First-principles data

1. tetragonal Al$_{3}$Hf (space group I4/mmm, no. 139), TiAl3-type (D0_22), 0.2 at.% Hf-rich: RPBE + transition-state theory with r2SCAN vibrations (remark: the same calculation in r2SCAN missed its lab check on diffusion in compounds; a lower path may exist) in-plane (basal) diffusion activation energy Q at 300 °C for net transport of entire formula units (not tracer diffusion) 2.59 eV, log10 of the mass-transport (not tracer) diffusion coefficient of whole formula units in cm²/s at 100 °C in the basal plane -38.2, log10 of the mass-transport (not tracer) diffusion coefficient of whole formula units in cm²/s at 300 °C in the basal plane -26.1, log10 of the mass-transport (not tracer) diffusion coefficient of whole formula units in cm²/s at 400 °C in the basal plane -22.7